Task: estimate the mBEEF result for a neutral H interstitial in BaIrSbO6 (P312) (27-atom cell, from the pure elements) (remark: doubtful: it includes the strain energy of another functional's geometry).
Answer: energy of formation -0.5 eV

Task: estimate the HSE06 result for the (100) facet of ScRh2Si (I4/mmm) (8.2-Å-thick slab).
Answer: N(E) within ~0.2 eV of EF 0.282 states/eV per atom

Task: estimate the r2SCAN+rVV10 result for the (11-20) facet of δ-Al3Ni2 (8.0-Å-thick slab).
Answer: E_surf 2.1 J/m²

Q: What does MACE-MPA-0 (machine-learned potential) give for a Br-for-Te substitution (BrTe) (site 5 of 10) in Ta4WTe10 (Cm) (1/30 substitution) (remark: doubtful: it includes the strain energy of another functional's geometry)?
A: The substitution energy E_sub is -0.2 eV.

Q: What does PBEsol give for BaSr3Cu2Si4O14 (Cm) (remark: doubtful: the gap is so narrow that the bands may be inverted)?
A: The hole conductivity effective mass (directional harmonic mean) is 1.912 m0.

Task: estimate the PBEsol result for the (110) facet of NaAuC2 (P4/mmm) (10.5-Å-thick slab).
Answer: E_surf 0.2 J/m²

Q: What does r2SCAN+D3(BJ) give for Hf3ZrSeTe7 (Cm)?
A: The average volume per atom is 30 Å³ per atom.

Q: What does r2SCAN give for a neutral Cl-site vacancy (VCl) (site 1 of 2) in K2TlSbCl6 (R3) (30-atom cell, μi = μi(pure element))?
A: The energy of formation is 2.9 eV.

Q: What does MS-B86bl give for a neutral Al interstitial in Sr4Mg3Al (P4/mmm) (32-atom cell)?
A: The N(E) within ~0.4 eV of EF is 0.723 states/eV per atom.

Q: What does r2SCAN give for Sc3Ag3TeSe5 (P31m)?
A: The average volume per atom is 23 Å³ per atom.

Task: estimate the PBEsol result for neutral antisite Au on the Sb sublattice (AuSb) (site 3 of 3) in Au5Sb3 (Pmm2) (32-atom supercell, Au-rich conditions).
Answer: energy of formation 0.5 eV

Task: estimate the OFR2 result for a neutral As-on-Co antisite in Sc5Co2As (Fmmm) (32-atom cell, from the pure elements) (remark: doubtful: it includes the strain energy of another functional's geometry).
Answer: energy of formation -2.4 eV